| crystal | space group | theory | result |
|---|---|---|---|
| NdRhIn₅ | P4/mmm, #123 | DFT-r2SCAN | absorption cross section per unit volume of a small sphere in water from 400 to 700 nm 14 μm²/μm³; absorption cross section per unit volume of a small sphere in water from 700 to 1350 nm 5.0 μm²/μm³ |
| Fe2MnAl | P4/mmm | DFT-r2SCAN | mean Bader charge on iron atoms -0.39 e; mean Bader charge on manganese atoms -0.30 e; mean Bader charge on aluminum atoms 1.09 e |
| YScCF₂ | P3m1, #156 | DFT-HSE06 | calculated energy gap 1.98 eV |
| TmCu₄Al₈ | I4/mmm, #139 | DFT-r2SCAN | unscreened plasma frequency 4.49 eV; root-mean-square Fermi velocity 6.78 ×10⁵ m/s; product of electrical resistivity ρ and carrier mean free path λ 17.3 ×10⁻¹⁶ Ω m²; minimum unscreened plasma frequency 4.44 eV; plasma frequency along the direction where it is highest 4.59 eV; resistivity × MFP along the best axis 16.3 ×10⁻¹⁶ Ω m² |
| Rb3TaTe2S2 | Fmm2 | DFT-HSE06 | calculated minimum direct band gap 2.52 eV; calculated Eg^SOC 2.44 eV; calculated smallest direct gap including spin–orbit coupling (SOC) 2.44 eV |
| strontium zinc oxysulfide | Pbca, #61 | DFT-r2SCAN | Eg (r2SCAN, no SOC) 3.07 eV |
| TiAl₃C₃ | P6₃/mmc, #194 | DFT-r2SCAN | unscreened Drude plasma frequency ħω_p 3.74 eV; unscreened plasma energy (minimum over polarisation directions) 0.65 eV; position of the lowest plasmon resonance 1.32 eV; interband absorption edge 0.81 eV; optical transparency window width ΔE above the plasmon 0.00 eV; absorptance averaged over the solar spectrum in the opaque limit 63 % |
| lutetium nickelate perovskite | P2₁/c, #14 | r2SCAN+U | elastic stiffness constant C46 0.4 GPa |